Calculated properties

In8PCAs6 (Amm2, No. 38) (middle pair) was studied in GFN1-xTB (tight binding), where its energy of the pair relative to the two isolated defects equals 0.009 eV. Zn4In4PO9 (Cm) (far pair) was studied in DFT-r2SCAN (remark: doubtful: the reference from which the result counts may be unsound), where its energy of the pair relative to the two isolated defects equals -0.820 eV. Nb9Pd25Ge2 (C2, No. 5) (dopants far apart) was studied in HISS (remark: doubtful: it includes the strain energy of another functional's geometry), where its energy of the pair relative to the two isolated defects equals 1.074 eV. Within DFT (LDA), Sr4Sn2PO7 (Cm) (middle pair) (remark: doubtful: it includes the strain energy of another functional's geometry) is found to have an energy of the pair relative to the two isolated defects of -3.801 eV. Within MACE-MPA-0 (machine-learned potential), U2SiGeO7N (C2, No. 5) (middle pair) is found to have an energy of the pair relative to the two isolated defects of 0.059 eV. Within PET-OMat-S+D3(BJ) (machine-learned potential), CdIn7Se8 (P-6m2) (close pair) is found to have an energy of the pair relative to the two isolated defects of 0.024 eV. Within MACE-MPA-0 (machine-learned potential), Pt3Cu16Au2Zn3 (P1) (close pair) is found to have an energy of the pair relative to the two isolated defects of 0.038 eV. Within optB88-vdW, ZrRu17 (C2/m, No. 12) (closely spaced impurity pair) (remark: doubtful: it includes the strain energy of another functional's geometry) is found to have an energy of the pair relative to the two isolated defects of 0.228 eV. Within DFT-PBEsol, Cd5HgSbSe5 (R3, No. 146) (closely spaced impurity pair) is found to have an energy of the pair relative to the two isolated defects of -0.720 eV. Within r2SCAN+rVV10, Sc13Cu11B2O26 (P1, No. 1) (dopants far apart) (remark: doubtful: the cells may differ in a second way, such as a distortion that only some of them made, so their differences needn't come from the stated change) is found to have an energy of the pair relative to the two isolated defects of -3.758 eV. In3Ga2AlGeSb5 (Fmm2, No. 42) (middle pair) was studied in DFT-r2SCAN (remark: doubtful), where its energy of the pair relative to the two isolated defects equals -0.027 eV. Pd3Nb6S16Br2 (Cm, No. 8) (closely spaced impurity pair) was studied in DFT-r2SCAN (remark: doubtful: it includes the strain energy of another functional's geometry), where its energy of the pair relative to the two isolated defects equals -0.215 eV. Li12Cu3Se2Br13 (P1, No. 1) (closely spaced impurity pair) was studied in r2SCAN+D3(BJ) (remark: doubtful: it includes the strain energy of another functional's geometry), where its energy of the pair relative to the two isolated defects equals 1.129 eV. Within DFT-PBEsol, YMg7C8N16 (P2/m) (far pair) (remark: doubtful: the cell's symmetry or starting geometry may have kept it from a lower structure) is found to have an energy of the pair relative to the two isolated defects of -0.038 eV. LiW15 (R-3m, No. 166) (closely spaced impurity pair) was studied in DFT-r2SCAN (remark: doubtful), where its energy of the pair relative to the two isolated defects equals 0.146 eV. Co7ReFe8 (I4/mmm, No. 139) (closely spaced impurity pair) was studied in r2SCAN+rVV10 (remark: doubtful: it includes the strain energy of another functional's geometry), where its energy of the pair relative to the two isolated defects equals -0.322 eV. Cu7IrAl8O16 (C2/m) (middle pair) was studied in DFT-PBEsol (remark: doubtful), where its energy of the pair relative to the two isolated defects equals -0.154 eV. SiGe17C2 (Pm, No. 6) (dopants far apart) was studied in PET-OMat-S (machine-learned potential), where its energy of the pair relative to the two isolated defects equals 0.001 eV. Within PET-OMAD-S (machine-learned potential), Ti8MoSi3C3 (Cmcm, No. 63) (dopants far apart) is found to have an energy of the pair relative to the two isolated defects of 0.137 eV. Within DFT-HSE06, MnAl10Au2 (C2/m, No. 12) (dopants far apart) (remark: doubtful: it includes the strain energy of another functional's geometry) is found to have an energy of the pair relative to the two isolated defects of -1.155 eV. Mg2Cd4Hg2AsTe7 (P1) (far pair) was studied in SCAN+rVV10 (remark: doubtful: it includes the strain energy of another functional's geometry), where its energy of the pair relative to the two isolated defects equals -0.034 eV. Within DFT-PBEsol, Ga3Al2B10P15 (P1) (close pair) (remark: doubtful: the reference from which the result counts may be unsound) is found to have an energy of the pair relative to the two isolated defects of 0.164 eV. Hg7BiO8 (Cm, No. 8) (closely spaced impurity pair) was studied in PET-MAD-S 1.6+D3(BJ) (machine-learned potential), where its energy of the pair relative to the two isolated defects equals 0.032 eV. Ta12MoW5 (Cm) (middle pair) was studied in EAM (force field), where its energy of the pair relative to the two isolated defects equals 0.000 eV.